Calculated properties

LAK run on KFeBiTaO6 (P4mm) finished: density of electronic states g(E) within roughly 0.2 eV on either side of the Fermi level = 0.275 states/eV per atom, DOS spin polarization near E_F = -46.82 %, highest spin moment of any atom = 3.797 Bohr magnetons
LDA run on MgSc₄CdAl₂ (R-3m, rhombohedral), (10-10) in-plane biaxial strain of -3% finished: density of electronic states g(E) within roughly 0.2 eV on either side of the Fermi level = 0.735 states/eV per atom, strain energy = 20.18 meV per atom, average in-plane normal stress (+ tensile, − compressive) = -5.432 GPa
MS2 run on AgIn (P-6m2), +2% uniaxial strain along [11-20] finished: density of electronic states g(E) within roughly 0.2 eV on either side of the Fermi level = 0.278 states/eV per atom
LDA run on Zr₃N₂ (R3m, rhombohedral) finished: density of electronic states g(E) within roughly 0.2 eV on either side of the Fermi level = 0.746 states/eV per atom